Computed values

- CaCdSn3O8 (Cm): r2SCAN meta-GGA (remark: without LO-TO splitting) highest Γ-point phonon frequency 637 1/cm
- F (Cmce): DFT-LDA (remark: doubtful: it relaxed to a cell whose proportions differ from the given one's by over 8%) frequency of the lowest Γ-point optical mode (negative values denote imaginary frequencies) 58.64 1/cm
- CoNiCuAl<sub>3</sub> (P3m1, trigonal), biaxial ε<sub>∥</sub> = -0.8%, (11-20) plane: HSE06 hybrid DFT density of states N(E) averaged over approximately E<sub>F</sub> ± 0.2 eV 0.271 states/eV per atom
- K3Ta2SbO9 (P-3m1): MACE-MPA-0 (machine-learned potential) B<sub>0</sub> 163 GPa
- ZnGa<sub>2</sub>Te<sub>4</sub> (P-42m, tetragonal): GGA-PBEsol (remark: without LO-TO splitting) highest Γ-point phonon frequency 231 1/cm
- Te (P3121), +1.5% shear strain between [0001] and [1-100]: vdW-DF3-opt1 (remark: doubtful: it relaxed to a cell whose proportions differ from the given one's by over 8%) calculated band gap 0.02 eV; vs measured: unstrained Te (hexagonal, P3121): band gap 0.33 eV
- HfIrRhIn (I-4m2, tetragonal): GGA-PBEsol (remark: without LO-TO splitting) highest Γ-point phonon frequency 185 1/cm
- CsNaGe2F6 (Pm): PBE0-1/3+SOC calculated lowest direct bandgap 6.447 eV
- NiAs-type BaO, biaxial ε<sub>∥</sub> = +2%, (10-10) plane: AM05 calculated band gap 2.39 eV; vs measured: unstrained BaO (rocksalt, Fm-3m): band gap 4.0 eV
- ScInOSe2 (P4/nmm): GGA-PBEsol B<sub>0</sub> 52 GPa
- TlIn<sub>3</sub>H<sub>4</sub>O<sub>4</sub> (P1, triclinic): MACE-MPA-0+D3(BJ) (machine-learned potential) frequency of the lowest Γ-point optical mode (negative values denote imaginary frequencies) 32.93 1/cm
- Na<sub>2</sub>AgCl<sub>3</sub> (Immm, orthorhombic), +2% biaxial strain in (001), no Poisson relaxation: GGA-PBEsol frequency of the lowest Γ-point optical mode (negative values denote imaginary frequencies) 46.46 1/cm
- Nb2AgC (P63/mmc): TPSS density of states N(E) averaged over approximately E<sub>F</sub> ± 0.2 eV 0.571 states/eV per atom
- CdHgZnSe3 (Cm): r2SCAN meta-GGA volume 26.8 Å³/atom
- D019 MoRh3 (P63/mmc): optB86b-vdW density of states N(E) averaged over approximately E<sub>F</sub> ± 0.2 eV 0.832 states/eV per atom
- ScZrAg<sub>4</sub>Ga<sub>2</sub> (P-6m2, hexagonal), in the ScZrPd<sub>4</sub>Ga<sub>2</sub> lattice: GGA-PBEsol density of states N(E) averaged over approximately E<sub>F</sub> ± 0.2 eV 0.466 states/eV per atom